the CdTe(110) (F-43m)/BaS(100) (Fm-3m) interface, lattice match 2 was studied in r2SCAN+rVV10, where its ideal work of separation equals 0.400 J m⁻², its minimum interfacial distance equals 2.58 Å and its interface dipole equals 1.39 eV.
Within r2SCAN+rVV10, the TiSi(210) (Pnma)/YNi2(100) (Fd-3m) interface is found to have an ideal work of separation of 3.13 J m⁻², a minimum interfacial distance of 2.29 Å and a V_CPD of 0.483 eV.
Within r2SCAN+rVV10 with HSE06 band edges, an YP(100) (Fm-3m)/ZnSe(100) (F-43m) Schottky contact (remark: this method failed a lab check: a barrier's change between two metals on one substrate) is found to have an n-type barrier height of 1.38 eV and a p-type barrier height of 0.957 eV.
In experiments on ZnS (sphalerite, F-43m), the formation enthalpy is -202.9 kJ/mol (298 K). ZnS (Pbam) was studied in r²SCAN, where its ΔE_f equals -0.96 eV/atom.
BaS(100) (Fm-3m) on top of Ag2BaS2(0001) (P-3m1) was studied in r2SCAN+rVV10 with HSE06 band edges, where its E_v(BaS) - E_v(Ag2BaS2) equals -0.401 eV and its E_c(BaS) - E_c(Ag2BaS2) equals 0.678 eV.
P42/mnm IrO2(101) on R-3c LaAlO3(0001), fit 4 was studied in r2SCAN+rVV10 with HSE06 band edges (remark: this method failed a lab check: a barrier's change between two metals on one substrate), where its n-type barrier height equals 1.36 eV and its p-type barrier height equals 3.88 eV.
P4/mbm KAlF4(001) on P2/c ScNbO4(110), fit 2 was studied in r2SCAN+rVV10 with HSE06 band edges, where its E_v(KAlF4) - E_v(ScNbO4) equals -2.23 eV and its E_c(KAlF4) - E_c(ScNbO4) equals 2.33 eV.
Within r2SCAN with hybrid band edges, amorphous Zr1O1.22N0.52 on 4H-SiC (remark: a learned potential made the glass) is found to have an E_v(4H-SiC) - E_v(Zr1O1.22N0.52) of 1.20 eV.